Na$_{5}$HCl$_{4}$ (I4/mmm), (100)-oriented surface, 3.9 Å thick film by WC → computed smallest valence-to-conduction band gap at the same k-point 4.345 eV
PbSnSSe (Pm), free-standing 2D crystal, 2L by HSE → computed smallest valence-to-conduction band gap at the same k-point 0.684 eV
InGa$_{2}$P$_{2}$Sb (Imm2), (010)-oriented surface, 8.2 Å thick film by HSE → computed smallest valence-to-conduction band gap at the same k-point 0.975 eV
osmium ditelluride, (010) slab, thickness ~13 Å, Se replacing the outermost Te atoms by HSE12+SOC → computed smallest valence-to-conduction band gap at the same k-point 0.995 eV
SrReO$_{3}$ (C2/m) by HSE → computed smallest valence-to-conduction band gap at the same k-point 1.797 eV
Mg$_{2}$HgZn$_{2}$Te$_{5}$ (Imm2), (100)-oriented surface, 4.4 Å thick film by r2SCAN+rVV10 → computed smallest valence-to-conduction band gap at the same k-point 2.535 eV
InAl2As3 (Pmn21) by HISS → computed smallest valence-to-conduction band gap at the same k-point 1.957 eV, hole eff. mass (directional harmonic avg.) 0.346 mₑ
Mg2ZnO3 (Cmmm), (010) surface, 12.7 Å film by N12-SX → computed smallest valence-to-conduction band gap at the same k-point 4.676 eV
ordered AlP$_{0.5}$As$_{0.5}$ (Pca2$_{1}$), (100)-oriented surface, 13.6 Å thick film by LDA → computed smallest valence-to-conduction band gap at the same k-point 1.301 eV
Li$_{2}$Nb$_{2}$Se$_{3}$S (P3m1), (11-20)-oriented surface, 6.9 Å thick film by HSE → computed smallest valence-to-conduction band gap at the same k-point 0.331 eV
tin arsenide (R3m), free-standing 2D crystal, 2L by HSEsol+SOC → computed smallest valence-to-conduction band gap at the same k-point 1.096 eV
InGaAsSb (Cm), (010) surface, 4.3 Å film by sX-LDA → computed smallest valence-to-conduction band gap at the same k-point 1.803 eV
ScInSnF$_{6}$ (P3), free-standing 2D crystal, 2L by HSE → computed smallest valence-to-conduction band gap at the same k-point 3.270 eV
RbK4F5 (C2/m) by HSE → computed smallest valence-to-conduction band gap at the same k-point 7.972 eV
CdSbO$_{2}$Cl (P2$_{1}$/m), (010)-oriented surface, 10.0 Å thick film by r²SCAN → computed smallest valence-to-conduction band gap at the same k-point 2.992 eV
BeCd3S2Te2 (R3m), (11-20) surface, 6.3 Å film by HSE → computed smallest valence-to-conduction band gap at the same k-point 2.483 eV